r²SCAN+rVV10 with HSE06 band edges predicts that the Rh (111)–1L-h-BN interface has an electron injection barrier of 3.157 eV and a hole injection barrier of 2.464 eV. r²SCAN+rVV10 with HSE06 band edges gives monoclinic Bi₂O₃ (010) on a hexagonal MoSe₂ (0001) substrate an E_v(film) - E_v(substrate) of -0.47 eV. r²SCAN+rVV10 with HSE06 band edges gives a tetragonal NbP (001) contact to Nowotny–Juza LiZnN (110) (remark: this method failed a lab check: a barrier's change between two metals on one substrate) an electron injection barrier of 0.09 eV and a hole injection barrier of 1.80 eV. r²SCAN+rVV10 predicts that orthorhombic Pd₃S (001) deposited on tetragonal Ba₂OTe (001) has a shortest interatomic distance across the interface of 2.61 Å and a dipole-induced potential shift at the interface of 1.61 eV. r2SCAN gives Ru2B3 on Si(111) an interface energy of 0.89 J/m^2. r²SCAN+rVV10 with HSE06 band edges gives cubic HfO₂ (110) on a cubic ZnTe (110) substrate an E_v(film) - E_v(substrate) of -2.59 eV and an E_c(film) - E_c(substrate) of 0.81 eV. r2SCAN predicts that a Zr₅Si₃ contact to Si (001), with segregated Ir has an interface energy of 0.52 J/m^2. r²SCAN+rVV10 predicts that P-4m2 CdZnTe2(001) [zincblende (100)] on Im-3 IrAs3(100) has a work of separation (WoS) of 0.68 J/m^2, a shortest interatomic distance across the interface of 2.63 Å and a dipole-induced potential shift at the interface of -0.11 eV. r2SCAN predicts that a NiGe contact to GaSb (001) has an interface energy of 0.85 J/m^2. r²SCAN+rVV10 with HSE06 band edges predicts that a tetragonal Mo₅Si₃ (100) contact to rhombohedral IrF₃ (101̄1) (remark: this method failed a lab check: a barrier's change between two metals on one substrate) has an electron injection barrier of 1.94 eV and a hole injection barrier of 1.29 eV. HSE06 + SOC predicts that the GaAs₀.₈₇₅Sb₀.₁₂₅/In₀.₄₃₇₅Al₀.₅₆₂₅As heterojunction grown on In₀.₃₁₂₅Ga₀.₆₈₇₅As(001) has an E_c(second layer) - E_c(first layer) of 0.328 eV, an E_v(first layer) - E_v(second layer) of 0.467 eV, a calculated band gap of the first layer of 0.823 eV and a calculated band gap of the second layer of 1.619 eV. r²SCAN+rVV10 gives zinc-blende BN (110) deposited on monoclinic Nb₂O₅ (100) a work of separation (WoS) of 1.10 J/m^2, a shortest interatomic distance across the interface of 1.47 Å and a dipole-induced potential shift at the interface of 0.93 eV. r²SCAN+rVV10 gives hexagonal PtSb (101̄0) deposited on orthorhombic InS (100) a shortest interatomic distance across the interface of 2.38 Å and a dipole-induced potential shift at the interface of -0.82 eV. HSE06 gives P-4m2 AlGaAs2(100) [zincblende (110)] on F-43m BeTe(110) (remark: not checked against measurements) an E_v(film) - E_v(substrate) of -0.01 eV and an E_c(film) - E_c(substrate) of -0.62 eV. a dielectric-dependent hybrid + SOC predicts that the La₀.₅Y₀.₅LuO₃/PbZr₀.₂₅Sn₀.₇₅O₃ heterojunction grown on PbZr₀.₂₅Sn₀.₇₅O₃(001) (remark: this method failed a lab check: barrier for electrons) has an E_c(second layer) - E_c(first layer) of -2.576 eV. r²SCAN+rVV10 with HSE06 band edges gives hexagonal CaAgAs (101̄0) on a trigonal Ag₂BaS₂ (0001) substrate an E_v(film) - E_v(substrate) of 1.49 eV.